bare Pt(111) slab, surface Pt atom (bonded to 9 Pt, and to 2 Si of the adsorbate; 0.2 Å above the adsorbate-free surface's top heavy atom) beside reacted Si2H6 (split into 2 × SiH (on Pt) and 4 × H (on Pt)), surface coverage 0.94 nm⁻² | r²SCAN+rVV10 (remark: other products may be lower) | minimum Pt–Pt bond length: 2.82 Å | largest bond length d(Pt–Pt): 2.91 Å | substrate–adsorbate bond distance d(Pt–Si): 2.30 Å